First-principles data

crystal & space group & theory & result \\
\hline
ZnCrP$_{2}$O$_{7}$ & P-1 & r2SCAN+U & N$_{v}$ at 300 K 1.1e+21 cm^-3; VB1–VB2 splitting in the spin channel of the VBM 0.00 eV; absolute VBM↑–VBM↓ separation 2.34 eV \\
NiMnF$_{6}$ & R-3 & r2SCAN+U & N$_{v}$ at 300 K 1.2e+21 cm^-3; VB1–VB2 splitting in the spin channel of the VBM 0.02 eV; absolute VBM↑–VBM↓ separation 0.28 eV \\
C$_{3}$H$_{9}$Cl$_{2}$CuNO$_{2}$ & P2$_{1}$/c & r2SCAN+rVV10 & N$_{v}$ at 300 K 3.2e+20 cm^-3; VB1–VB2 splitting in the spin channel of the VBM 0.00 eV; absolute VBM↑–VBM↓ separation 0.19 eV \\
Y$_{2}$MnPdO$_{6}$ & P2$_{1}$/c & r2SCAN+U & N$_{v}$ at 300 K 3.4e+19 cm^-3; VB1–VB2 splitting in the spin channel of the VBM 0.00 eV; absolute VBM↑–VBM↓ separation 1.17 eV \\
CsAgScCl$_{6}$ & C2 & r2SCAN+rVV10 & N$_{v}$ at 300 K 1.9e+20 cm^-3; VB1–VB2 splitting in the spin channel of the VBM 0.41 eV; absolute VBM↑–VBM↓ separation 0.33 eV \\
Ba2PuNbO6 & C2/m & r2SCAN & N$_{v}$ at 300 K 7.8e+20 cm^-3; VB1–VB2 splitting in the spin channel of the VBM 0.00 eV \\
Rb$_{3}$GdV$_{2}$O$_{8}$ & P-3m1 & r2SCAN & N$_{v}$ at 300 K 1.2e+21 cm^-3; VB1–VB2 splitting in the spin channel of the VBM 0.00 eV; absolute VBM↑–VBM↓ separation 0.00 eV \\
Ag$_{2}$HfF$_{7}$ & C2/c & r2SCAN & N$_{v}$ at 300 K 2e+20 cm^-3; VB1–VB2 splitting in the spin channel of the VBM 0.00 eV; absolute VBM↑–VBM↓ separation 0.16 eV \\